{"formula": "Nb4C3Ge", "sg": "P63/mmc", "xc": "PET-OMat-S (machine-learned potential)", "K0 [GPa]": 234}
{"formula": "Cd2SnGeO6", "sg": "R3", "xc": "MACE-MPA-0 (machine-learned potential)", "K0 [GPa]": 133}
{"formula": "SnGeSi2O8", "sg": "Cmmm", "xc": "DFT (PBE)", "K0 [GPa]": 227}
{"formula": "SiFe2Al", "sg": "Fm-3m", "xc": "DFT (PBEsol)", "K0 [GPa]": 235}
{"formula": "HfZr3Ti2N6", "sg": "P-3m1", "xc": "SevenNet-l3i5 (machine-learned potential)", "K0 [GPa]": 253}
{"formula": "In2AlAs3", "sg": "P3m1", "xc": "DFT (r2SCAN)", "K0 [GPa]": 63}
{"formula": "PbCdI4", "sg": "P3m1", "xc": "DFT (LDA)", "K0 [GPa]": 18}
{"formula": "magnesium germanium nitride (MgGeN2)", "sg": "R-3m", "xc": "DFT (PBE)", "K0 [GPa]": 185}
{"formula": "Ba3TaHf2O9", "sg": "P4/mmm", "xc": "SevenNet-l3i5 (machine-learned potential)", "K0 [GPa]": 162}
{"formula": "SiGe", "sg": "P-6m2", "xc": "GFN1-xTB (tight binding)", "K0 [GPa]": 76}
{"formula": "FeSi-type ruthenium monosilicide", "xc": "DFT (r2SCAN)", "K0 [GPa]": 222}
{"formula": "yttrium orthoferrite (YFeO3)", "sg": "Pm-3m", "xc": "DFT (PBE)", "K0 [GPa]": 162}
{"formula": "α-Ti", "sg": "P63/mmc", "xc": "PET-OMat-S (machine-learned potential)", "K0 [GPa]": 108, "experiment": "bulk modulus = 106.4 GPa (300 K)"}
{"formula": "Nb2CSb MAX phase", "xc": "MACE-MPA-0 (machine-learned potential)", "K0 [GPa]": 195}
{"formula": "AgAuTe", "sg": "Cmcm", "xc": "PET-OMat-S (machine-learned potential)", "remark": "doubtful: it relaxed to a cell whose proportions differ from the given one's by over 8%", "K0 [GPa]": 33}
{"formula": "Ga2AlAsSb2", "sg": "P3m1", "xc": "PET-OMat-S (machine-learned potential)", "K0 [GPa]": 50}
{"formula": "AgCu4CoSn2", "sg": "R3m", "xc": "PET-OMat-S (machine-learned potential)", "K0 [GPa]": 111}
{"formula": "rock-salt TiC", "sg": "Fm-3m", "xc": "DFT (r2SCAN)", "K0 [GPa]": 264, "experiment": "bulk modulus = 242 GPa (cubic, polycrystal, 293 K)"}
{"formula": "pyrite-type ruthenium diselenide", "xc": "DFT (LDA)", "K0 [GPa]": 168}
{"formula": "gallium(II) sulfide (GaS)", "sg": "Fm-3m", "xc": "r2SCAN+D4", "K0 [GPa]": 83, "experiment": "GaS (P63/mmc): bulk modulus = 37 GPa"}
{"formula": "wurtzite gallium arsenide", "sg": "P63mc", "xc": "DFT (LDA)", "K0 [GPa]": 76, "experiment": "GaAs (cubic, F-43m): bulk modulus = 75 GPa"}
{"formula": "InGaAs2", "sg": "P-4m2", "case": "in the InGaSb2 lattice", "xc": "DFT (PBEsol)", "K0 [GPa]": 17}
{"formula": "TiGeO4", "sg": "Cmmm", "xc": "MACE-MPA-0 (machine-learned potential)", "K0 [GPa]": 189}
{"formula": "AuCuSn2", "sg": "P3m1", "xc": "PET-OMat-S (machine-learned potential)", "K0 [GPa]": 72}
{"formula": "LiPd2Sn", "sg": "Fm-3m", "xc": "rev-vdW-DF2", "K0 [GPa]": 116}
{"formula": "Pd3AgSn", "sg": "R3m", "xc": "PET-OMat-S (machine-learned potential)", "K0 [GPa]": 100}
{"formula": "4H-germanium", "sg": "P63/mmc", "xc": "Tersoff (force field)", "K0 [GPa]": 76, "experiment": "Ge (Fd-3m): bulk modulus = 77.8 GPa"}
{"formula": "In4GaAl2P7", "sg": "R3m", "xc": "MACE-MPA-0+D3(BJ) (machine-learned potential)", "K0 [GPa]": 82}
{"formula": "Ca3Ag3P2As", "sg": "P-6", "xc": "DFT (PBE)", "K0 [GPa]": 65}
{"formula": "Zr2I3Br3", "sg": "Pm", "xc": "PET-OMat-S+D3(BJ) (machine-learned potential)", "K0 [GPa]": 15}
{"formula": "V2TaMoP4", "sg": "P-6m2", "xc": "MACE-MPA-0 (machine-learned potential)", "K0 [GPa]": 212}
{"formula": "HgAsSe2", "sg": "R-3m", "xc": "PET-OMat-S (machine-learned potential)", "K0 [GPa]": 52}